Simulation summary

## Fm-3m HfN(100) on F-43m ZnSe(110)
r²SCAN+rVV10 with HSE06 band edges results
remark: this method failed a lab check: a barrier's change between two metals on one substrate
electron Schottky barrier: 0.69 eV
hole Schottky barrier: 1.65 eV

## interface between Nb₀.₈Ta₀.₂O₂.₅ and 4H-SiC
dielectric-dependent PBE0 results
remark: a learned potential made the glass
calculated band-gap energy of the gate insulator: 5.128 eV

## orthorhombic PdSe₂(001) with a rhombohedral Ni₃Se₂(101̄1) overlayer
r²SCAN+rVV10 results
shortest interatomic distance across the interface: 2.33 Å
interface dipole barrier: -0.15 eV

## YCu₂–O-terminated diamond(110) interface
r²SCAN with HSE06 band edges results
remark: this method failed its lab check
electron Schottky barrier: 3.38 eV
hole Schottky barrier: 1.92 eV

## rhombohedral RbLuS₂(101̄4)/tetragonal AlGaAs₂(100) [zincblende (110)]
r²SCAN+rVV10 with HSE06 band edges results
VBO (film − the substrate): -1.19 eV
CBO (film − the substrate): 0.29 eV

## RhSi–Si(110) interface, with Li segregated at the interface
r²SCAN with HSE06 band edges results
remark: this method failed its lab check
electron Schottky barrier: 0.57 eV
hole Schottky barrier: 0.55 eV

## ZrCr₂–6H-SiC(0001) interface
r2SCAN meta-GGA results
interfacial energy per unit area (γ_int): 0.22 J m-2

## interstitial H at the In₀.₂₅Ga₀.₇₅As/GaAs(001) interface, sheet concentration of 1.56×10¹⁴ atoms/cm²
r2SCAN meta-GGA results
energy change on moving from the main interface site to an interstitial site in the interior of GaAs: 0.12 eV
relative energy of the interface interstitial (main interface site as zero): 0.00 eV
energy change on moving from the main interface site to an interstitial site in the interior of In₀.₂₅Ga₀.₇₅As: -0.06 eV

## YSi on InP(110)
r²SCAN with HSE06 band edges results
remark: this method failed a lab check: a barrier's change between two contacts on one III–V crystal; this method failed a lab check: a barrier's change between two nitrides or other such compounds on Si or Ge
electron Schottky barrier: 0.30 eV
hole Schottky barrier: 1.03 eV

## Ag(111) deposited on Hf-terminated aluminium diboride-structured HfB₂(0001)
r²SCAN+rVV10 results
interfacial cleavage energy: 3.35 J m-2
metal–substrate work of adhesion Wa (not exceeding 2σ_metal): 2.48 J m-2
contact angle (CA): 0 deg
equilibrium interfacial distance d0: 2.53 Å

## Cd replacing Al or Ga at the interface of AlAs grown on GaAs(001), sheet concentration of 1.56×10¹⁴ atoms/cm²
r2SCAN meta-GGA results
bulk-to-interface segregation energy ΔE_seg (GaAs bulk reference): 0.03 eV
bulk-to-interface segregation energy ΔE_seg (AlAs bulk reference): -0.07 eV
partition energy in AlAs relative to GaAs: 0.10 eV

## orthorhombic YAlO₃(001) with a C15 YPt₂(110) overlayer
r²SCAN+rVV10 results
shortest interatomic distance across the interface: 2.17 Å
interface dipole barrier: 0.36 eV